According to r2SCAN+rVV10, NaGdGeO4 (space group Pnma) has a shear modulus of 44 GPa and a Young's modulus of 113 GPa.
According to r2SCAN+rVV10, Zr2CuGa3 (space group Cm) has a shear modulus of 79 GPa and a Young's modulus of 196 GPa.
At the r2SCAN+rVV10 level, trigonal Na4Ti5O12 shows a shear modulus of 70 GPa and a Young's modulus of 181 GPa.
At the r2SCAN+rVV10 level, TiNb3O6 (space group R-3) shows a shear modulus of 79 GPa and a Young's modulus of 206 GPa.
According to r2SCAN+U, Sr7Cu8TiO16 (space group I4/mmm) has a shear modulus of 66 GPa and a Young's modulus of 170 GPa.
According to DFT (r2SCAN), Ti4VC5 (space group I4/mmm) has a shear modulus of 204 GPa and a Young's modulus of 490 GPa.
At the DFT (r2SCAN) level, Cs2BaNb2O7 (space group C2/m) shows a shear modulus of 29 GPa and a Young's modulus of 74 GPa.
According to r2SCAN+rVV10, delafossite CoPtO2 has a shear modulus of 119 GPa and a Young's modulus of 311 GPa.